According to B2GP-PLYP-D3(BJ)//ωB97X-D3(BJ), the gas-phase dissociation SiCl3(NHMe) → SiCl3 + NHMe (remark: not checked against measurements) has an energy required to break the bond at T = 0 K of 4.41 eV.
According to DFT-r2SCAN, antipolar orthorhombic (Pbca) Hf0.5Zr0.5O2 with La on 6.25% of the cation sites, Y on 6.25% of the cation sites and compensating vacancies on 3.12% of the O sites (stress-free, one quasi-random Hf14Zr14La2Y2O62 cell) (remark: not checked against measurements) has an energy difference from the polar Pca2_1 phase, E − E(Pca2_1) of 0.1 meV per formula unit.
According to vdW-DF2, Zr(NEtMe)4 adsorbed on Mo(110), with half a layer of O in threefold hollows (2×1) (molecular adsorption, coverage 0.55 nm⁻²) (remark: not checked against measurements; at best metastable, as a reacted form is lower in r2SCAN+rVV10) has an adsorption energy E_ads (negative = exothermic) of -1.52 eV.
According to harmonic transition-state theory on rev-vdW-DF2, the reaction AlClI2* → AlI2* + Cl* on Al/Rh-terminated RhAl(110) (remark: this method missed its lab check on barriers; a pose with a barely broken bond is lower; the saddle has no imaginary mode on a rigid slab) has a log10 of the rate constant of the forward reaction in s⁻¹ at 200 °C of 10.8, a log10 of the rate constant of the forward reaction in s⁻¹ at 300 °C of 11.1, a log10 of the rate constant of the forward reaction in s⁻¹ at 400 °C of 11.2 and a log10(k_rev/s⁻¹) at 300 °C, per site at unit coverages of 11.6.
According to transition-state theory on HSE06-D3(BJ)//r²SCAN+rVV10, the reaction O-H* + RuCpEt(CO)2 → O-Ru(C5H5)(CO)2* + C2H6 (RuCpEt(CO)2 = dicarbonyl(cyclopentadienyl)(ethyl)ruthenium) at a full inhibitor layer of bis(dimethylamino)dimethylsilane (bound by SiMe2(NMe2)2 + H* → SiC4H12N* + C2H7N; 0.7 per nm²) on model SiOCH: methylated a-SiO2, 2.8 Si-CH3 nm⁻², 1.4 OH nm⁻² (supercell area 1.45 nm², p_gas = 10 Pa) (remark: not checked against measurements; an unconfirmed saddle; one patch of a glass that a learned potential made; the slab may have a lower form; with estimated vibrations) has a log10 of the rate constant from the adsorbed state in s⁻¹ at 250 °C of -9.2.
According to optB88-vdW//rev-vdW-DF2, the reaction Ru(PF3)5(g) + 5/3 O3(g) → Ru(s) + 5 POF3(g) (remark: this method missed its lab check, putting depositions too far uphill) has a reaction energy from total electronic energies of -13.77 eV, a thermodynamic driving force as ΔG of reaction at 200 °C, each gas at 1 bar of -15.25 eV, a thermodynamic driving force as ΔG of reaction at 300 °C, each gas at 1 bar of -15.55 eV and a thermodynamic driving force as ΔG of reaction at 400 °C, each gas at 1 bar of -15.83 eV.
At the r²SCAN+rVV10 level, the reaction O-[C4H12NSi]* + Hf(MeCp)2Me2 → O-Hf(MeCp)2Me* + [C4H12NSi]Me (Hf(MeCp)2Me2 = dimethylbis(methylcyclopentadienyl)hafnium) at a full inhibitor layer of bis(dimethylamino)dimethylsilane (bound by SiMe2(NMe2)2 + H* → SiC4H12N* + C2H7N; 1.7 per nm²), less one molecule per cell, on amorphous HfO2 with 6.7×10¹⁴ OH/cm² (1.19 nm² supercell) (remark: not checked against measurements; one patch of a glass that a learned potential made; other bonds change too) shows an energy change of reaction from isolated reactants to adsorbed products of -1.46 eV and a ΔE_rxn (separated reactants → separated products) of -0.22 eV.
At the r²SCAN+rVV10 level, Mn_6 on graphene (lowest-lying isomer found, unreacted with the support) (remark: this method missed its lab check) shows a binding energy per atom relative to isolated adatoms (positive = bound) of 1.24 eV, an E_detach (one atom to an isolated adatom) of 2.16 eV, an average binding energy per atom of the supported cluster, free-atom reference (positive = bound) of 1.65 eV, an E_4 + E_2 − EN (adsorbed clusters, N the total number of atoms) of 3.18 eV and an E_3 + E_3 − EN (adsorbed clusters, N the total number of atoms) of 2.97 eV.